Al2RhZr in P4/mmm, neutral aluminum vacancy, supercell size: 32 atoms | PBEsol | D(E) averaged from about 0.4 eV below to about 0.4 eV above E_F 0.607 states/eV per atom